DFT results

Q: What does HSE12s give for a (311) slab of cubic magnesium silicide (5.7 Å thin film)?
A: The work function Φ is 4.37 eV.

Q: What does vdW-DF2 give for a (100) slab of Ag1 Ba1 Mg2 Si1 in I4mm, tetragonal (4.5 Å thin film)?
A: The work function Φ is 2.83 eV.

Q: What does HSE06 hybrid DFT give for the (11-20) surface of V2CGe in P63/mmc (4.5 Å film)?
A: The work function Φ is 4.26 eV.

Task: estimate the rVV10 result for a (110) slab of Al1 Nb1 Rh1 Ru1 in P4mm, tetragonal (8.5 Å thin film).
Answer: work function Φ 4.58 eV

Task: estimate the TM result for the (11-20) surface of ZrAuIn in P63mc (4.6 Å film).
Answer: work function Φ 4.35 eV

Q: What does optPBE-vdW give for the (10-10) surface of Ni6Cu3Sn2Sb in P-3m1 (7.2 Å film)?
A: The work function Φ is 4.77 eV.

Q: What does vdW-DF3-opt1 give for a (11-20) slab of Au2 Ba1 Ga2 Hf1 in P-6m2, hexagonal (8.9 Å thin film)?
A: The work function Φ is 3.72 eV.

Q: What does DFT (PBEsol) give for the (110) surface of V2MnRu3 in P4/mmm (8.5 Å film) (remark: not the ground state)?
A: The work function Φ is 4.87 eV.